Simulation summary

At the PBE level, a sheet of ordered InTe0.5Se0.5 (remark: doubtful) shows an EA of 4.31 eV.

At the r2SCAN level, a sheet of ZrSe2 (same cell size and shape as SnSe2) shows an EA of 5.10 eV.

At the PBE level, a sheet of CoC2N2S2 shows an EA of 4.78 eV.

According to PBEsol, a sheet of SnI2 has an EA of 3.87 eV.